Simulation summary

| formula | symmetry | system | method | result |
|---|---|---|---|---|
| InRh2Sc | Fm-3m | - | r2SCAN meta-GGA | magnetic moment 0.0 μ_B/atom |
| Zn3Li4S5 | R3m | phosphorus atom occupying a sulfur lattice site | the study of a defect (r2SCAN, against HSE06's band edges) | acceptor PL peak energy 1.66 eV; ΔEf of the defect at midgap under optimal growth conditions for its formation 0.92 eV |
| Pd5Y3 | Cmcm | (001)-oriented surface | r2SCAN meta-GGA | surface energy γ 1.2 J/m2 |
| Sc2Ca7O10 | P-1 | - | HSE06 hybrid DFT | calculated smallest direct band-gap energy Eg,dir 5.61 eV |